The band of the symmetric Ge-Si stretch of SiH2 bonded to two Ge (one mode per cell) at the reacting site after the step SiH2(g) → SiH2* (at neighbouring atoms of two dimers in one row (bare Ge and bare Ge)) on pristine Si(001)(2×1) (2.4 nm² cell) was studied in rev-vdW-DF2 (remark: not checked against measurements; the product may have lower forms; less sure, as it couples to atoms that were held), where its infrared band strength per cell for out-of-plane polarisation equals 0.2 km/mol.

Within rev-vdW-DF2, the band of the rock of CH3 bonded to N (mixed with the antisymmetric deformation of CH3 bonded to N; the highest in wavenumber of 3 such; 2 modes per cell) at the reacting site before the step O-H* + O-Hf(C5H5)(NMe2)2* → (O)2Hf(C5H5)(NMe2)* + HNMe2 (earlier: HfCp(NMe2)3 binds at O-H and loses NMe2 as HNMe2) on amorphous SiO2 slab bearing 4.1 OH per square nanometer of surface (1.5 nm² cell) (remark: not checked against measurements; one small patch, and a learned potential made the glass) is found to have an infrared band strength per cell for out-of-plane polarisation of 4.0 km/mol.

The band of the N-H stretch of hydrogen-bonded NH2 bonded to Si (one mode per cell) at the reacting site after the step N-H* + Hf(NMe2)4 → N-Hf(NMe2)3* + HNMe2 on β-Si3N4(0001) with 6.0 NH2/nm² and 6.0 NH/nm² (1.5 nm² cell) was studied in DFT-PBEsol (remark: not checked against measurements; the product may have lower forms; rough, from few k-points), where its infrared intensity per cell, sum of the two in-plane polarizations equals 110 km/mol.